compound, system, functional, remark, result
perovskite SrHfO3 with 1 Sc for Hf and 1 interstitial H in 8 formula units, "lowest arrangement found, stress-free, space group P1", DD-PBE0 on r2SCAN+rVV10 geometries, not checked against measurements, calculated band gap 6.35 eV
monoclinic (P21/c) HfO2 with Fe on 18.8% of the cation sites and compensating vacancies on 4.69% of the O sites, "stress-free, one quasi-random Hf26Fe6O61 cell", HSE06, not checked against measurements; an electronic state is unsure, calculated band gap (counting any defect levels) 3.34 eV
"a stack of MoSe2, WSe2 and WSe2 (bottom to top) in AbA BcB AbA stacking", "sites lettered from the bottom, anions in capitals, strained to a common lattice", LDA, not checked against measurements, calculated band gap 1.01 eV
wz-GaN with a cation-site Sc concentration of 8.33%, "stress-free, one quasi-random Ga44Sc4N48 cell", HSE06, this method missed its lab check, calculated band gap (counting any defect levels) 3.38 eV